Crystal, Symmetry, Theory, Result
ordered W0.25Mo0.75Te2, Pmm2, rev-vdW-DF2, volume 26 Å³ per atom
WGe2, I4/mmm, r2SCAN, density of states within about 0.2 eV of the Fermi level 0.242 states/eV per atom; mean Fermi velocity 4.624 10⁵ m/s
C1 K1 P1 Ti2, P4mm, PET-OMAD-S (machine-learned potential), lowest optical phonon at the zone centre (negative if imaginary) 80.70 cm⁻¹
Ag2 Cu5 Mn3, P4/mmm, LDA, density of states within about 0.2 eV of the Fermi level 0.667 states/eV per atom; spin polarisation near the Fermi level -58.03 %; largest spin moment on one atom 3.182 μB